Simulation summary

## [Ce(C₆H₅O₂)(H₂O)₇]²⁺ complex in water, capped square antiprismatic, doublet, ligand bound by 1 phenolic O and 1 phenolic OH, protonated at coordinated phenolic O; ligand, in any protonation state: catecholate
B3LYP-D4/C-PCM with 12 explicit outer waters results
mean bond length from Ce to the ligand's phenolic O: 2.458 Å
mean bond length from Ce to the ligand's phenolic OH: 2.643 Å
mean bond length from Ce to water: 2.642 Å
number of hydrogen bonds donated to the outer waters: 14
number of hydrogen bonds accepted from the outer waters: 7